First-principles data

Q: What does r2SCAN+D3(BJ) give for Au4S4IBr3 (P1)?
A: The mean distance from I to its nearest neighbour is 2.627 Å.